TiNbMoAl (space group P4mm), silicon substituting for aluminum (SiAl), 1 in 8
functional: r2SCAN meta-GGA
substitution energy E_sub: -0.31 eV

CaGa3Al (space group I4mm), zinc substituting for aluminum (ZnAl), 1 in 9
functional: PET-OMAD-S (machine-learned potential)
substitution energy E_sub: -0.27 eV

InGa2AlP4 (space group I-4), selenium substituting for phosphorus (SeP), 1 in 16
functional: HSE06 hybrid DFT
substitution energy E_sub: 0.91 eV

Pd3Cu3In2 (space group Pmmm), lead substituting for indium (PbIn), 1 in 8
functional: GGA-PBEsol
substitution energy E_sub: 1.09 eV

stannite Cu2ZnGeSe4 (space group I-42m), Hf substituting for Cu, 1 in 8
functional: HSE06 hybrid DFT
remark: doubtful: it includes the strain energy of another functional's geometry
substitution energy E_sub: 0.82 eV

VSiSb (space group P4/nmm), zirconium substituting for vanadium (Zr_V), 1 in 8
functional: PET-MAD-S 1.6 (machine-learned potential)
substitution energy E_sub: -0.56 eV

ScVCr2O6 (space group R3), magnesium substituting for chromium (Mg_Cr) (site 1 of 2), 1 in 8
functional: r2SCAN+rVV10
remark: doubtful: it includes the strain energy of another functional's geometry
substitution energy E_sub: -1.66 eV

Cu4Sn3Bi (space group Pmm2), lead substituting for bismuth (PbBi), 1 in 4
functional: r2SCAN+SOC
remark: doubtful: it includes the strain energy of another functional's geometry
substitution energy E_sub: -0.09 eV

In3Al5P8 (space group R3m), sulfur substituting for phosphorus (SP) (site 1 of 8), 1 in 24
functional: PET-MAD-S 1.6 (machine-learned potential)
substitution energy E_sub: -0.53 eV

Fr4TlF5 (space group I4), chlorine substituting for fluorine (ClF) (5-fold site), 1 in 15
functional: r2SCAN meta-GGA
substitution energy E_sub: 1.77 eV

Zr3GeO8 (space group I-42m), lanthanum substituting for zirconium (LaZr) (4-fold site), 1 in 6
functional: r2SCAN meta-GGA
remark: doubtful
substitution energy E_sub: 3.27 eV

InNbO4 (space group P2/c), germanium substituting for niobium (GeNb), 1 in 4
functional: HSE06 hybrid DFT
remark: doubtful: it includes the strain energy of another functional's geometry
substitution energy E_sub: 6.98 eV

PdNi2S4 (space group I41/amd), cobalt substituting for nickel (CoNi), 1 in 8
functional: HSE06 hybrid DFT
remark: doubtful: it includes the strain energy of another functional's geometry
substitution energy E_sub: -0.73 eV

La2RhBi4 (space group P-4m2), lead substituting for bismuth (PbBi) (site 2 of 3), 1 in 16
functional: PET-OMat-S (machine-learned potential)
substitution energy E_sub: 0.25 eV

Pt3AgCu8 (space group Pmmm), palladium substituting for platinum (PdPt) (next to 12 Cu), 1 in 12
functional: GGA-PBEsol
substitution energy E_sub: 0.13 eV

La5GaTe8 (space group I-4), Ca substituting for La (site 2 of 2), 1 in 10
functional: r2SCAN+SOC
remark: doubtful: it includes the strain energy of another functional's geometry
substitution energy E_sub: 1.34 eV

TiCuSn4 (space group P4/mcc), tungsten substituting for titanium (WTi), 1 in 4
functional: PET-OMAD-S (machine-learned potential)
substitution energy E_sub: 1.11 eV

Mg2ScPd2 (space group P-3m1), Zn substituting for Mg, 1 in 12
functional: r2SCAN+SOC
remark: doubtful: it includes the strain energy of another functional's geometry
substitution energy E_sub: 0.17 eV

Ga2SiS (space group I-42d), zinc substituting for gallium (ZnGa), 1 in 20
functional: HSE06 hybrid DFT
remark: doubtful: it includes the strain energy of another functional's geometry
substitution energy E_sub: 0.88 eV

orthorhombic MgGeN2 (space group Pna21), Au substituting for Mg, 1 in 8
functional: BEEF-vdW
remark: doubtful: it includes the strain energy of another functional's geometry
substitution energy E_sub: 5.46 eV

Nb3Cr3C (space group Fd-3m), titanium substituting for niobium (TiNb), 1 in 12
functional: r2SCAN meta-GGA
substitution energy E_sub: -0.21 eV

Sc3GeTe2 (space group C2/c), antimony substituting for germanium (SbGe), 1 in 6
functional: HSE06 hybrid DFT
remark: doubtful: it includes the strain energy of another functional's geometry
substitution energy E_sub: -0.13 eV

BaV2O6 (space group C222), sulfur substituting for oxygen (S_O) (site 1 of 5), 1 in 18
functional: vdW-DF2
substitution energy E_sub: 3.46 eV

Ti3PtC2 (space group P63/mmc), B substituting for C, 1 in 16
functional: r2SCAN+D3(BJ)+SOC
remark: doubtful: it includes the strain energy of another functional's geometry
substitution energy E_sub: 1.40 eV